Computed values

compound, symmetry, case, theory, remark, result
Al3Sc, Pm-3m, Zr on Al's site, r²SCAN, not checked against measurements, "E_f − E_f,min for Zr sites, Al-rich limit bounded by zero native defect formation energy 3.93 eV; E_f − E_f,min for Zr sites, Sc-rich limit bounded by zero native defect formation energy 0.47 eV; formation energy relative to the most stable Zr site, at the midpoint of the chemical potential range 2.20 eV"
CoSi, P213, Zr on Si's site, GGA-PBEsol, not checked against measurements, "E_f − E_f,min for Zr sites, Co-rich limit bounded by zero native defect formation energy 0.00 eV; E_f − E_f,min for Zr sites, Si-rich limit bounded by zero native defect formation energy 0.09 eV; formation energy relative to the most stable Zr site, at the midpoint of the chemical potential range 0.00 eV"
RuAl intermetallic, #221, Zr atom occupying a Ru lattice site (Zr_Ru), GGA-PBEsol, not checked against measurements; may not be converged with the cell's size, "E_f − E_f,min for Zr sites, Ru-rich limit bounded by zero native defect formation energy 2.61 eV; E_f − E_f,min for Zr sites, Al-rich limit bounded by zero native defect formation energy 0.34 eV; formation energy relative to the most stable Zr site, at the midpoint of the chemical potential range 1.48 eV"